| Formula | Symmetry | Case | Functional | Remark | Substitution energy [eV] |
|---|---|---|---|---|---|
| LaMn2BSi2 | P4/mmm, no. 123 | Ga substituting for Si, 1 out of 8 | PBEsol | - | 0.43 |
| Ca3Ag2Zn | C2/m, no. 12 | Li substituting for Ag, 1 out of 8 | PET-MAD-S 1.6 (machine-learned potential) | - | 0.54 |
| Hf8C3N4 | C2/m, no. 12 | Zr substituting for Hf (next to 1 C and 4 N), 1 out of 16 | HSE06 | - | -0.14 |
| V2GaC MAX phase | - | Pb substituting for Ga, 1 out of 8 | PBEsol | - | 1.65 |
| InAl4P5 | I-4m2 | Sn substituting for In, 1 in 5 | PET-OMat-S+D3(BJ) (machine-learned potential) | - | 0.41 |
| lead diselenide | I4/mcm, no. 140 | Ti substituting for Pb, 1 out of 8 | SevenNet-0 (machine-learned potential) | - | -1.36 |
| Zn2Sn2PSb3 | C2 | Ga substituting for Zn, 1 in 8 | SOGGA | doubtful: it includes the strain energy of another functional's geometry | 0.20 |
| Ca3Zn2Ga9 | C2/m, no. 12 | Zr substituting for Ca (12-fold site), 1 out of 6 | r2SCAN+SOC | doubtful: it includes the strain energy of another functional's geometry | 0.69 |
| 2H beta-gallium selenide | - | C substituting for Se, 1 out of 16 | HSE06+D3(BJ) | doubtful: it includes the strain energy of another functional's geometry | 4.64 |
| VPtAl2 | P4/mmm, no. 123 | Au substituting for Pt, 1 out of 8 | PET-OMAD-S (machine-learned potential) | - | 0.97 |
| Ti3TaAl2N2 | P3m1, no. 156 | C substituting for N (next to 3 Ta and 3 Ti), 1 out of 8 | HSE06 | doubtful | 0.85 |
| Pd3In | Pm-3m, no. 221 | Li substituting for In, 1 out of 8 | PBEsol | - | 1.10 |
| TiTaO4 | Cmm2, no. 35 | Zr substituting for Ti (site 2 of 3), 1 out of 6 | PET-OMat-S (machine-learned potential) | - | -0.66 |
| In6AlSb7 | I-4m2, no. 119 | Ga substituting for In (site 1 of 3), 1 out of 12 | r²SCAN | - | 0.09 |
| ordered CdS0.2Te0.8 | Cm, no. 8 | As substituting for Te (site 4 of 4), 1 out of 12 | PBEsol | - | 1.40 |
| AlB2-type NbB2 | P6/mmm | Cu substituting for Nb, 1 in 8 | LDA | doubtful: it includes the strain energy of another functional's geometry | 3.32 |
| KLa2TaO6 | R3, no. 146 | Sr substituting for K, 1 out of 4 | SOGGA | doubtful: it includes the strain energy of another functional's geometry | -1.27 |
| Y3ScAl4 | P4/mmm, no. 123 | Sn substituting for Al (8-fold site), 1 out of 16 | r2SCAN+D3(BJ) | doubtful: it includes the strain energy of another functional's geometry | -0.30 |
| MnPd9Au2 | P4/mmm, no. 123 | Cu substituting for Au, 1 out of 4 | PBEsol | - | 0.07 |
| cubic Sc2O3 | Ia-3 | Br substituting for O, 1 in 24 | r2SCAN+D3(BJ)-ATM | - | 6.57 |
| Nb2Pt3S8Se2 | P-3m1 | Bi substituting for Se, 1 in 6 | r2SCAN+D3(BJ) | - | 0.85 |
| MgCu2SnSe4 | P-42m, no. 111 | I substituting for Se, 1 out of 16 | r2SCAN+D3(BJ) | doubtful: it includes the strain energy of another functional's geometry | 0.65 |
| Sc6Ga2N | Fm-3m, no. 225 | Cd substituting for Ga, 1 out of 8 | LDA | doubtful: it includes the strain energy of another functional's geometry | 0.62 |
| Ca2Ni4AlSi3 | C222, no. 21 | Sb substituting for Si (4-fold site), 1 out of 9 | r²SCAN | - | 0.21 |